Calculated properties

At the PBEsol level, L12 FePd3 (space group Pm-3m) shows a spin moment of Pd of 0.36 μB. In experiments on it, the ordered moment is 0.42 μB (Cu3Au type, for Pd, atomically ordered, neutron diffraction).